r2SCAN+rVV10 run on α-cristobalite SiO2(101) with 4.9 single silanols per nm², reaction O-VOCl2* + NH3 → O-VOCl(NH2)* + HCl (co-reactant's ligand exchange; following O-H* + VOCl3 → O-VOCl2* + HCl; the grafted V is bonded to one O of the surface), 1.63 nm² cell finished: Bader charge of the reacting O atom at the transition state = -1.46 e, Bader charge of the reacting V atom at the transition state = 2.16 e, Bader charge of the reacting Cl atom at the transition state = -0.63 e, Bader charge of the reacting N atom at the transition state = -1.26 e